First-principles data

Crystal & Case & Functional & Remark & Result \\
\hline
melt-quenched amorphous InGaZnO₄ (quench rate 3 K/ps) & O atom (bonded to 1 In, 1 Ga and 1 Zn; 3.48 Å from the defect) at interstitial H (charge +1; as a hydroxyl; nearest metals Zn at 2.4 Å, In at 2.7 Å, Zn at 2.9 Å, Ga at 3.0 Å and Zn at 3.0 Å) & DFT-r2SCAN & not checked against measurements; a learned potential made the glass; includes a lasting rearrangement of the glass; without the cell's charged background, about 0.2 eV higher per unit of positive charge; with the core hole its sign may differ & initial-state contribution to the O 1s binding energy shift from the average over O atoms in the defect-free film -0.08 eV; O 1s binding energy shift in the initial-state approximation, relative to the same atom without the defect -0.04 eV \\
methylated amorphous SiO2 (a model of SiOCH), with 2.8 Si-CH3 and 1.4 OH per nm² & HfCl4 adsorbed on a full inhibitor layer of bis(dimethylamino)dimethylsilane (bound by SiMe2(NMe2)2 + H* → SiC4H12N* + C2H7N; 0.7 per nm²), 1.45 nm² cell, gas at 10 Pa & transition-state theory on ωB97M-V//r2SCAN+rVV10 & not checked against measurements; one patch of a glass that a learned potential made; the slab may have a lower form; with estimated vibrations & log10(θ) at adsorption-desorption equilibrium for the intact molecule, 250 °C, reactions ignored -8.3 \\